Simulation summary

Q: What does GGA-PBEsol give for the fcc Ac (110) surface (7.8 Å thick film)?
A: The surface energy γ is 0.79 J/m2.

Task: estimate the GGA-PBEsol result for Cd_Pd (next to 2 Ag, 4 Au and 6 Pd) in AgAuPd2 (space group P2/m) (1 out of 16).
Answer: N(E) within ~0.4 eV of EF 0.514 states/eV per atom